DFT results

harmonic transition-state theory on optB88-vdW//rev-vdW-DF2 run on the reaction CF3C(O)CC(CF)O* → CF3C(O)CCO* + CF* on Rh(100) (remark: the same calculation in rev-vdW-DF2 missed its lab check on barriers) finished: log10 of the forward rate constant in s⁻¹ (200 °C) = 4.8, log10 of the forward rate constant in s⁻¹ (300 °C) = 6.4, log10 of the forward rate constant in s⁻¹ (400 °C) = 7.5, log10 of the backward rate constant in s⁻¹ (300 °C, per site at unit coverages) = 1.4
HSE06+D3(BJ)//r2SCAN+rVV10 run on single V adatom on 1L-WS2 (remark: the same calculation in r2SCAN+rVV10 missed its lab check on metal adatoms) finished: adsorption energy from the free atom (negative if bound) = -1.685 eV
DD-PBE0 on HSE06 geometries run on tetragonal rutile stannic oxide, palladium replacing tin, charge +1, spin 1/2, about C2v symmetry, nucleus: Sn with 6 O at 2.02 to 2.27 Å, 2.27 Å from the atom with the most spin, mean of 2 alike finished: net spin on the atom (in its Voronoi cell) = -0.005 electrons
HSE06 (partly with r2SCAN force constants) + T-matrix and Boltzmann transport run on gallium(III) nitride (GaN), lanthanum replacing gallium, q = +1, S = 1/2, no electron-phonon scattering, defect density 1e20 cm⁻³, orientational average (remark: the same calculation in r2SCAN missed its lab check on dopants that give free carriers; the defect's scattering is probably a little low; leaves out scattering by the defect's spin or reorientation; rough, as its electronic state depends on the k-points) finished: reduction of the lattice thermal conductivity at 300 K = 69 %, added thermal resistivity at 300 K = 9.3 m K/kW
RPBE on rescaled r2SCAN geometries run on Al3Pd2 (P-3m1), free-standing 0.21 nm thick (11-20) film, 1-atom-thick layer (remark: this method missed its lab check on elements' work functions) finished: work function = 4.25 eV
RPBE at r2SCAN's lattice run on silicon (Si), substitutional boron dopant adjacent to an interstitial chromium atom, charge +1, Cs but nearly C3v symmetry, local vibrational mode: the 2nd highest of 2 finished: harmonic wavenumber (64-site cell, one k-point) = 538 cm-1
transition-state theory on r2SCAN+rVV10 run on isolated Co adatom on Al(111) with 25% Bi in the top layer (remark: not checked against measurements; the search for paths was incomplete; a lower route may have been missed; the adatom is metastable, as it's lower once it enters or rearranges the surface; the adatom is partly embedded, or the surface buckles under it; the added element's arrangement is assumed; the prefactor is assumed, and may be tenfold off) finished: rate per path of hopping in the easiest direction (25 °C) = 24000 s⁻¹, rate per path of hopping in the easiest direction (100 °C) = 1.5e+06 s⁻¹, rate per path of hopping in the easiest direction (250 °C) = 1.7e+08 s⁻¹, rate per path of hopping in the easiest direction (400 °C) = 2.6e+09 s⁻¹
r2SCAN run on monoclinic hafnium dioxide, tin replacing hafnium adjacent to tantalum replacing hafnium, μ_tot(q = -2) = 1 μB, μ_tot(q = -3) = 2 μB (remark: the pair isn't bound at some charges; one charge would lose its carrier to a band; the host also self-traps holes; such energies were too low in their lab check) finished: vertical emission energy if radiative (hole capture at charge -3) = 4.00 eV
rev-vdW-DF2 run on α-cristobalite SiO2(101) with 4.9 single silanols per nm², band of the antisymmetric N-C stretch of CH3 bonded to N (the higher in wavenumber of 2 such; one mode per cell) at the reacting site after the step O-H* + SiMe2(NMe2)2 → O-SiMe(NMe2)2* + CH4, 1.6 nm² cell (remark: such values missed their lab check in r2SCAN+rVV10; the product may have lower forms) finished: harmonic wavenumber = 1179 cm-1
r2SCAN run on a-InGaZnO4 obtained at a quenching rate of 3 K ps⁻¹, Zn atom (with a share of the trapped electrons; neighbours O at 2.01, 2.07 and 2.07 Å; nearest metal Ga at 2.40 Å; 1.41 Å from the defect) at an O vacancy with one H 3.6 Å away (charge -1; as H on metal; the missing O was bonded to 2 In and 1 Zn; the metals nearest to the vacant site are Zn at 1.4 Å, Ga at 1.5 Å, In at 2.4 Å, Zn at 2.9 Å and Zn at 3.5 Å) (remark: a learned potential made the glass; metals trap two of the electrons, and in HSE06 such forms are almost never as stable as charge +1) finished: gain of s electrons in the atom's sphere (relative to the same atom without the defect) = 0.08
PBE0-D3(BJ)//ωB97X-D3(BJ) run on gas-phase protolysis Pt(CH3)Cp(OH)2 + H2O → PtCp(OH)3 + CH4 (remark: the same calculation in ωB97M-V missed its lab check on transition metals' reaction enthalpies) finished: reaction enthalpy at 298 K = 27.9 kJ/mol
ωB97M-V/SMD//B3LYP-D4 run on aqueous cleavage of the Si-N bond of Si(SiH3)2(NH2)-NHSiH3 (a cluster model of silicon-rich nitride) by HF with H3O⁺, reactants plus 3 explicit H2O, preformed etchant complex conc. 1 M, associative mechanism (remark: this method missed its lab check) finished: Gibbs energy of the reactant complex relative to the separated reactants (25 °C) = -25.5 kJ/mol, Gibbs energy of the first transition state relative to the separated reactants (Si-F forms and 2 H transfers, 25 °C) = -15.7 kJ/mol, Gibbs energy of the first intermediate relative to the separated reactants (adduct, 25 °C) = -45.5 kJ/mol, Gibbs energy of the second transition state relative to the separated reactants (H transfer, 25 °C) = -41.4 kJ/mol, Gibbs energy of the second intermediate relative to the separated reactants (adduct, 25 °C) = -59.2 kJ/mol, Gibbs energy of the product complex relative to the separated reactants (25 °C) = -96.0 kJ/mol